Computed values

DFT-HSE06 gives CuInP2Se6 (CIPSe) (P31c) a calculated bandgap of 1.65 eV.
DFT-r2SCAN gives CaAl2O4 (monocalcium aluminate) (P-1) a calculated bandgap of 5.30 eV.
DFT-r2SCAN predicts that Sr2As2O3Se2 (C2) has a calculated bandgap of 2.22 eV.
DFT-r2SCAN gives CuKF4 (C2/m) a calculated bandgap of 1.20 eV.